Simulation summary

monoclinic Pd3InSn2 in P2_1/m; r²SCAN; L* value: 79; color coordinate a*: 4; b* value: -2; C* (CIELAB color): 4
tetragonal Ni5Ir3 in P4/mmm; r²SCAN; L* value: 88; color coordinate a*: 1; b* value: 1; C* (CIELAB color): 1
tetragonal LaNiZnN in P4/nmm; r²SCAN; L* value: 76; color coordinate a*: -3; b* value: 7; C* (CIELAB color): 7
tetragonal ordered Ni3Sn0.5Ge0.5 in P4/mmm; r²SCAN; L* value: 85; color coordinate a*: -1; b* value: 11; C* (CIELAB color): 11